Task: estimate the AM05 result for tetragonal PdSb3Sr [I4mm].
Answer: ΔHf -0.5 eV/atom